{"formula": "gas-phase dissociative electron attachment e⁻ + c-C5HF7 → C5F7 (SMILES FC1=[C]C(F)(F)C(F)(F)C1(F)F) + H⁻", "case": "parent molecule: 1,3,3,4,4,5,5-heptafluorocyclopentene", "xc": "r2SCAN-D4//ωB97X-D3(BJ)", "remark": "not checked against measurements", "thermochemical threshold Eth(0 K) [eV]": 4.19}
{"formula": "gas-phase dissociative ionization e⁻ + GeH2(NMe2) → GeH(NMe2) + H⁺ + 2 e⁻", "xc": "r2SCAN-D4//ωB97X-D3(BJ)", "remark": "not checked against measurements", "thermochemical threshold Eth(0 K) [eV]": 15.42}
{"formula": "Be⁺ + S + 2e⁻ channel of gas-phase BeS electron ionization", "xc": "PBE0-D3(BJ)//ωB97X-D3(BJ)", "remark": "not checked against measurements", "thermochemical threshold Eth(0 K) [eV]": 12.36}
{"formula": "gas-phase dissociative electron attachment e⁻ + BMe → B⁻ + CH3", "xc": "CCSD(T)//ωB97X-D3(BJ)", "remark": "not checked against measurements", "thermochemical threshold Eth(0 K) [eV]": 3.63}